Calculations on tetragonal PbTiO₃ [P4mm] with GLLB-SC yield a computed band gap Eg of 3.19 eV.
With HSE06, we obtain for LaMoP3 [Ama2] (at 4 GPa) a computed band gap Eg of 0.00 eV.
Calculations on HfTi3O8 [Pm] (-2% biaxial strain in the (001) plane) with PBEsol yield a computed band gap Eg of 3.13 eV.
With rVV10, we obtain for ordered GeTe₀.₅Se₀.₅ [Pmc2₁] (+2.4% biaxial strain in the (001) plane) a computed band gap Eg of 0.65 eV.
Calculations on ordered CuIn₀.₅Ga₀.₅O₂ [P-3m1] with HSE06 yield a computed band gap Eg of 1.87 eV.
Calculations on ordered Ge₀.₅Si₂.₅N₄ [Pm] (+3% uniaxial strain along [010]) with PBE yield a computed band gap Eg of 3.46 eV.
Calculations on ScGaN2 [P4/mmm] (+1.5% biaxial strain in the (001) plane) with PBEsol yield a computed band gap Eg of 0.00 eV.
Calculations on Y₂Re₂AlSb (yttrium rhenium aluminum antimonide) [Amm2] with LDA (VWN) yield a computed band gap Eg of 0.00 eV.